Calculated properties

Y3Al2B3O12 (Ia-3d) | DFT-r2SCAN | ΔH_f -3.2 eV atom⁻¹
Fe7Pd3 (P-1) | DFT-r2SCAN | ΔH_f -0.1 eV atom⁻¹
ScAlF6 (R-3) | DFT-r2SCAN | ΔH_f -4.1 eV atom⁻¹
KScTe2 (P63/mmc) | DFT-r2SCAN | ΔH_f -1.5 eV atom⁻¹
Al2CoOs (Fm-3m) | DFT-r2SCAN | ΔH_f -0.5 eV atom⁻¹
BaGe2Rh2 (I4/mmm) | DFT-r2SCAN | ΔH_f -0.8 eV atom⁻¹
TlRh2O4 (R-3m) | DFT-r2SCAN | ΔH_f -0.9 eV atom⁻¹
vanadyl molybdate (VMoO5) (P4/n) | r2SCAN+rVV10 | ΔH_f -2.3 eV atom⁻¹
Al2PbS3 (P-3m1) | DFT-r2SCAN | ΔH_f -1.0 eV atom⁻¹
Ho2Pt (Pnma) | DFT-r2SCAN | ΔH_f -1.1 eV atom⁻¹
NiCu2Sn3 (R-3c) | DFT-r2SCAN | ΔH_f -0.1 eV atom⁻¹
O2Zr5 (C2/c) | DFT-r2SCAN | ΔH_f -1.7 eV atom⁻¹
Hf5N10Sr2Th3 (C2/m) | DFT-r2SCAN | ΔH_f -1.7 eV atom⁻¹
dipotassium disilicate (K2Si2O5) (Ibam) | DFT-r2SCAN | ΔH_f -2.7 eV atom⁻¹ [observed: K2Si2O5 (phase not stated): formation enthalpy = -593.5 kcal/mol (298 K, crystalline, from the elements)]
O9Os2Rb2 (P-1) | DFT-r2SCAN | ΔH_f -1.3 eV atom⁻¹
PdSnIrSbS2 (Pca21) | r2SCAN+rVV10 | ΔH_f -0.6 eV atom⁻¹